1. rhombohedral CrO12V7 [R3, rhombohedral]: r2SCAN (remark: the magnetic order is undecided) net magnetic moment μ 0.35 Bohr magnetons per atom
2. LiMoO3 [R3c]: r²SCAN+rVV10 net magnetic moment μ 0.00 Bohr magnetons per atom
3. hexagonal N3ScZr2 [P63mc, hexagonal]: PBEsol net magnetic moment μ 0.00 Bohr magnetons per atom
4. orthorhombic germanium selenide [Cmcm, orthorhombic]: r²SCAN+D4 net magnetic moment μ 0.00 Bohr magnetons per atom
5. tetragonal Ca2CuN2Ni [P42/mnm, tetragonal]: r2SCAN net magnetic moment μ 0.17 Bohr magnetons per atom
6. monoclinic AgCsIn2Te4 [C2/c, monoclinic]: r²SCAN+rVV10 net magnetic moment μ 0.00 Bohr magnetons per atom
7. orthorhombic KTe2 [Imm2, orthorhombic]: r²SCAN+rVV10 net magnetic moment μ 0.00 Bohr magnetons per atom
8. Cs2Pt [P63/mmc]: r²SCAN+rVV10 net magnetic moment μ 0.00 Bohr magnetons per atom
9. rhombohedral LiNbO6W [R3, rhombohedral]: r²SCANh net magnetic moment μ 0.00 Bohr magnetons per atom
10. monoclinic FeIrSb5Te [C2/m, monoclinic]: PBEsol net magnetic moment μ 0.00 Bohr magnetons per atom
11. trigonal Cl8S14Sn4W7 [P3, trigonal]: r²SCAN+rVV10 net magnetic moment μ 0.00 Bohr magnetons per atom
12. Mg5Hf2N6 [C222]: HSE06 net magnetic moment μ 0.00 Bohr magnetons per atom